Simulation summary

At the RPBE on rescaled rev-vdW-DF2 geometries level, Ag in place of one Co atom 0.1 Å below the Co/Si-terminated CoSi(100) surface (remark: the same calculation in rev-vdW-DF2 missed its lab check on pure metals; the clean slab may be magnetic) shows a formation energy of substitutional Ag on the Co site, referenced to solid Ag and ferromagnetic solid Co of 0.67 eV.

According to BEEF-vdW on rescaled rev-vdW-DF2 geometries, substitutional Ta at a site 3.8 Å below the Ir(100) surface (remark: the same calculation in rev-vdW-DF2 missed its lab check on pure metals; the real surface reconstructs, unlike this one) has an E_sub (Ta replacing Ir, solid Ta and Ir as references) of -1.91 eV.

According to RPBE on rescaled rev-vdW-DF2 geometries, Rh in place of one Mo atom in the top plane of the Mo(110) surface (remark: the same calculation in rev-vdW-DF2 missed its lab check on pure metals) has an E_sub (Rh replacing Mo, solid Rh and Mo as references) of -0.46 eV and a ΔE_seg (this site minus the equivalent site at 4.4 Å depth) of -0.99 eV.

At the rev-vdW-DF2 level, substitutional Ag at a site 4.6 Å below the W(100) surface (remark: this method missed its lab check on pure metals) shows an E_sub (Ag replacing W, solid Ag and W as references) of 2.53 eV.

At the rev-vdW-DF2 level, the Sb_Ni substitutional defect 3.8 Å beneath the Ni-terminated (100) surface of δ-Ni2Si (axes b < a < c) (remark: this method missed its lab check on pure metals; the clean slab may be magnetic; a host atom moved far off its site; metastable, as a structure with a displaced host atom lies lower) shows a substitution energy of Sb for Ni (Sb referenced to gas-phase SbH3 minus 3/2 H2, Ni to ferromagnetic bulk Ni) of 1.66 eV.

At the rev-vdW-DF2 level, Cu in place of one W atom 3.1 Å below the Si-terminated tetragonal WSi2(112) surface (remark: this method missed its lab check on pure metals) shows an E_sub (Cu replacing W, solid Cu and W as references) of 1.87 eV and a ΔE_seg (this site minus the equivalent site at 5.1 Å depth) of -0.46 eV.

According to BEEF-vdW on rescaled rev-vdW-DF2 geometries, P in place of one Si atom 4.2 Å below the Si-terminated TaSi2(10-12) surface (remark: the same calculation in rev-vdW-DF2 missed its lab check on pure metals) has a P-on-Si defect formation energy E_f (chemical potentials: gas-phase PH3 − 3/2 H2 for P, elemental solid for Si) of -0.21 eV.

At the BEEF-vdW on rescaled rev-vdW-DF2 geometries level, C-substituted C54-TiSi2(131) (one Ti site, 2.8 Å below the Si/Ti-terminated surface) (axes a < b < c, C relaxes off the site) (remark: the same calculation in rev-vdW-DF2 missed its lab check on pure metals; metastable, as a structure with a displaced host atom lies over 1 eV lower) shows a substitution energy E_subst with CH4 gas minus 2 H2 as the C source and solid Ti as the Ti sink of 6.17 eV and a ΔE_seg (this site minus the equivalent site at 4.6 Å depth) of -0.21 eV.

According to BEEF-vdW on rescaled rev-vdW-DF2 geometries, a single Sb-for-Pt substitution in the uppermost atomic plane of Pt(111) (remark: the same calculation in rev-vdW-DF2 missed its lab check on pure metals) has a Sb-on-Pt defect formation energy E_f (chemical potentials: gas-phase SbH3 − 3/2 H2 for Sb, elemental solid for Pt) of -3.07 eV and a ΔE_seg (this site minus the equivalent site at 4.6 Å depth) of -0.95 eV.

According to r2SCAN meta-GGA, an Ta atom occupying an Cu site in amorphous Cu50Ta50 (mean over sites) (remark: not checked against measurements; a learned potential made the glass; only 2 sites gave a value) has a substitutional formation energy referenced to bulk Ta and bulk Cu of 0.67 eV.

At the r2SCAN+rVV10 on rescaled rev-vdW-DF2 geometries level, Mg in place of one Nb atom 3.3 Å below the Si-terminated NbSi2(10-12) surface (remark: the same calculation in rev-vdW-DF2 missed its lab check on pure metals) shows an E_sub (Mg replacing Nb, solid Mg and Nb as references) of 2.75 eV and a ΔE_seg (this site minus the equivalent site at 4.1 Å depth) of -0.36 eV.

At the rev-vdW-DF2 level, the NiSi(111) slab with one N atom substituted at the Ni site 4.0 Å below its Ni/Si-terminated surface (axes b < a < c, N relaxes off the site) (remark: this method missed its lab check on pure metals) shows a substitution energy of N for Ni (N referenced to gas-phase NH3 minus 3/2 H2, Ni to ferromagnetic bulk Ni) of 2.29 eV.